Task: estimate the ωB97M-V//ωB97X-D3(BJ) result for the gas-phase ligand exchange MoCp2Cl2 + AlCl3 → MoCpCl3 + AlCpCl2 (remark: not checked against measurements).
Answer: molar reaction enthalpy Δ_rH at T = 298 K 105.8 kJ/mol, Δ_rG(100 °C, 1 bar) 87.4 kJ/mol, Δ_rG(200 °C, 1 bar) 82.9 kJ/mol, Δ_rG(300 °C, 1 bar) 78.4 kJ/mol and Δ_rG(400 °C, 1 bar) 73.9 kJ/mol

Task: estimate the r2SCAN ΔSCF on r2SCAN+rVV10 geometries result for a surface Zn atom (bonded to 3 O, and to O of the adsorbate; 1.2 Å below the adsorbate-free surface's top heavy atom) beside the adsorbed product of the step O-InMe(dmp)* + H2O → O-In(OH)(dmp)* + CH4 (earlier: InMe2(dmp) binds at O-H and loses Me as CH4; dmp = 3-dimethylaminopropyl) on hydroxyl-terminated wurtzite ZnO(0001) with bridging OH at a surface density of 5.6 nm⁻² (0.92 nm⁻² coverage) (remark: its lab check passed, but had no case like this; the slab has an unscreened polarization field; the slab's own field lowers the top's lines by roughly 0.2 eV against the substrate's; its calibration, in a metal, may not carry over; the product may have lower forms).
Answer: Zn 2p3/2 BE (vs. E_vac of the adsorbate-free surface, one-point calibration to experiment) 1024.13 eV

Q: What does r2SCAN+rVV10 give for the etch step (*NH)Si(CH3)3 + H2O(g) → *NH2 + Si(CH3)3(OH)(g) (H2O breaking the last Si-N back bond) on α-cristobalite SiO2(101) at a single-silanol coverage of 4.9 groups/nm² (cell area 1.63 nm²)?
A: The calculated E_g of the thin slab before reaction, surface states included is 5.39 eV, the calculated gap between the highest occupied and lowest unoccupied levels of the thin slab at the TS, including surface states is 5.02 eV and the calculated band gap E_g of the thin slab after reaction (surface states included, any gas-phase product removed) is 5.33 eV.

Task: estimate the r2SCAN molecular dynamics result for one impact of a neutral 5 eV F atom on clean Si(100) (p(2×2), buckled dimers) (normally incident on a substrate at 0 K, aimed 0.1 Å off the outermost silicon atom, along a line 0.10 Å from top-layer silicon and 1.82 Å from silicon 1.4 Å beneath the top, depths from the outermost substrate atom, negative on the vacuum side) (remark: the total energy wasn't well conserved; one trajectory, not a mean).
Answer: instantaneous projectile kinetic energy (t = 1.2 fs) 5.95 eV, instantaneous projectile kinetic energy (t = 9.1 fs) 6.68 eV, instantaneous projectile kinetic energy (t = 16.4 fs) 8.64 eV, instantaneous projectile kinetic energy (t = 22.9 fs) 8.21 eV, instantaneous projectile kinetic energy (t = 26.1 fs) 1.07 eV and instantaneous projectile kinetic energy (t = 51.6 fs) 0.07 eV

Q: What does HSE06 ΔSCF on r2SCAN+rVV10 geometries give for a surface Ga atom (bonded to 3 O, and to C of the adsorbate; 0.2 Å below the adsorbate-free surface's top heavy atom) beside reacted hexafluorobutadiene (split into F (on Ga) and C4F5 (on Ga and O)) on pristine β-Ga2O3(010) (0.73 nm⁻² coverage) (remark: its lab check passed, but had no case like this; the surface is metastable, as it has a lower form; its calibration, in a metal, may not carry over; other products may be lower)?
A: The Ga 2p3/2 BE (vs. E_vac of the adsorbate-free surface, one-point calibration to experiment) is 1122.85 eV.

Task: estimate the rev-vdW-DF2 result for Mo(acac)3 adsorbed on Mo(110) precovered with 6.8 NH per nm² (1.75 nm² cell, acac: acetylacetonate).
Answer: shortest adsorbate-surface Mo-Mo bond length 2.56 Å, shortest C-Mo distance (adsorbate C, surface Mo) 2.23 Å, shortest O-Mo distance (adsorbate O, surface Mo) 2.05 Å, max. C-C bond length (adsorbate) 1.53 Å, maximum Mo–O bond distance in the adsorbate 2.21 Å and maximum C–O bond distance in the adsorbate 1.47 Å

Task: estimate the RPBE//rev-vdW-DF2 result for the elementary step SiH3I* + * → SiH3* + I* on Mo5Si3(110) with Si termination (remark: it probably has a faster way to split; only an estimate, as no saddle converged).
Answer: activation energy from the adsorbed reactant 0.44 eV and transition-state energy relative to the gas-phase reactant -0.11 eV

Task: estimate the PBEsol ΔSCF on HSE06 geometries result for a Si atom (bonded to 1 O at 1.64 Å and 3 N at 1.75 to 1.78 Å; 3.6 Å from the defect's centre; 1.6 Å into the amorphous Si3N4 from the interface) at an N vacancy with added Cl (charge +2; 1.9 Å into the amorphous SiO2 from the interface) in a stack of SiO2 on Si3N4 (remark: atoms' shifts narrowly missed their lab check; one small model of the interface; atoms move off their sites; the frozen core made Si's shifts 12% too large in test molecules).
Answer: Si 2p core-level shift relative to the same atom in the defect-free structure 1.29 eV, Si 2p ΔBE, initial-state part (with defect minus without, same atom) 1.46 eV and final-state contribution to the Si 2p core-level shift relative to the same atom without the defect -0.17 eV